Calculated properties

DFT-r2SCAN predicts that the (11-20) face of Sc4ZnC2Bi [No. 187] (8.4 Å thick layer) has a ⟨dNN⟩ of 2.322 Å, a slab thickness d between the centres of the outermost atoms of 7.028 Å and a minimum atomic pair distance r_min of 2.133 Å.
DFT-HSE06 gives the (001) surface of Li4SeO5 [C2/c] (7.8 Å film) a ⟨dNN⟩ of 1.790 Å, a slab thickness d between the centres of the outermost atoms of 6.450 Å and a minimum atomic pair distance r_min of 1.679 Å.